Simulation summary

gas-phase dissociation Ru(CO)3(CNMe) → Ru(CO)2(CNMe) + CO, CNMe: methyl isocyanide | PBE0-D3(BJ)//ωB97X-D3(BJ) (remark: not checked against measurements) | 0 K bond dissociation energy: 1.91 eV
the gas-phase dissociation NiCl2(NHMe2) → NiCl(NHMe2) + Cl | PBE0-D3(BJ)//ωB97X-D3(BJ) (remark: not checked against measurements) | 0 K bond dissociation energy: 3.49 eV
dissociation of SO2Cl into SO2 and Cl in the gas phase | CCSD(T)//ωB97X-D3(BJ) (remark: not checked against measurements) | 0 K bond dissociation energy: 0.33 eV
the gas-phase dissociation TiO(OH) → TiO + OH | CCSD(T)//ωB97X-D3(BJ) (remark: not checked against measurements; some of this molecule's thresholds have a large triples correction) | 0 K bond dissociation energy: 4.69 eV
reaction SBr(g) → S(g) + Br(g) | r²SCAN-D4//ωB97X-D3(BJ) (remark: not checked against measurements) | 0 K bond dissociation energy: 2.69 eV
gas-phase dissociation NiF(acac) → NiF + acac, acac: acetylacetonato | PBE0-D3(BJ)//ωB97X-D3(BJ) (remark: not checked against measurements) | 0 K bond dissociation energy: 4.35 eV
the gas-phase dissociation GaCl(OEt) → Ga(OEt) + Cl | PBE0-D3(BJ)//ωB97X-D3(BJ) (remark: not checked against measurements) | 0 K bond dissociation energy: 2.24 eV
the gas-phase dissociation IrCl3Br → IrCl2Br + Cl | B2GP-PLYP-D3(BJ)//ωB97X-D3(BJ) (remark: not checked against measurements; a ground state's spin is unsure) | 0 K bond dissociation energy: 2.22 eV
gas-phase dissociation AlMe2(OCH2CF3) → AlMe(OCH2CF3) + CH3 | PBE0-D3(BJ)//ωB97X-D3(BJ) (remark: not checked against measurements) | 0 K bond dissociation energy: 3.41 eV
gas-phase dissociation HfH(vinyl)3 → Hf(vinyl)3 + H | ωB97M-V//ωB97X-D3(BJ) (remark: not checked against measurements) | 0 K bond dissociation energy: 3.36 eV
dissociation of InCl3(AsH3) into InCl2(AsH3) and Cl in the gas phase | CCSD(T)//ωB97X-D3(BJ) (remark: not checked against measurements) | 0 K bond dissociation energy: 3.91 eV
dissociation of HfH2F2 into HfH2F and F in the gas phase | ωB97M-V//ωB97X-D3(BJ) (remark: not checked against measurements; a structure keeps a stray imaginary mode) | 0 K bond dissociation energy: 7.25 eV